DFT results

With r2SCAN+D4, we obtain for anatase O2Ti a highest phonon at Γ with LO-TO splitting of 868 cm⁻¹. With revPBE, we obtain for GeLi2O3 in Cmc2_1 a highest phonon at Γ with LO-TO splitting of 839 cm⁻¹. Calculations on pyrochlore O7Ti2Y2 in Fd-3m with revPBE yield a highest phonon at Γ with LO-TO splitting of 737 cm⁻¹. With PBEsol, we obtain for rock salt CoO in Fm-3m (remark: the same as without the splitting, since it is a metal in PBEsol) a highest phonon at Γ with LO-TO splitting of 372 cm⁻¹. Experiment gives it a zone-centre LO phonon of 552 cm⁻¹ (rock-salt, 298 K, IR reflectance). Calculations on α-F2HK in I4/mcm with r2SCAN+D3 yield a highest phonon at Γ with LO-TO splitting of 1713 cm⁻¹. With r2SCAN+D3, we obtain for zinc blende SZn in F-43m a highest phonon at Γ with LO-TO splitting of 348 cm⁻¹ and a LO phonon at Γ of 348 cm⁻¹. When it is measured, the zone-centre LO phonon is 350 cm⁻¹ (sphalerite, 298 K, natural grains in sulfide ore, Raman). With PBE+D3, we obtain for scheelite-type BaWO4 in I41/a a highest phonon at Γ with LO-TO splitting of 911 cm⁻¹. Calculations on SSiZr in P4/nmm with vdW-DF3-opt2 (remark: the same as without the splitting, since it is a metal in vdW-DF3-opt2) yield a highest phonon at Γ with LO-TO splitting of 344 cm⁻¹.